First-principles data

At the DFT (r2SCAN) level, an In atom (neighbours O at 2.07, 2.10, 2.13, 2.16 and 2.32 Å; nearest metal Zn at 2.97 Å; 4.09 Å from the defect) at an O vacancy holding two H (charge +1; as one H on metal and a hydroxyl; the missing O was bonded to 1 In, 1 Ga and 1 Zn; nearest metals Ga at 1.7 Å, Zn at 2.0 Å, Zn at 2.9 Å, In at 3.0 Å and In at 3.6 Å) in InGaZnO4 (amorphous, low density, 5.24 g/cm³) (remark: a learned potential made the glass) shows a net s spin on the atom (in its PAW sphere) of 0.009 electrons, a net p spin on the atom (in its PAW sphere) of 0.003 electrons and a net d spin on the atom (in its PAW sphere) of 0.001 electrons.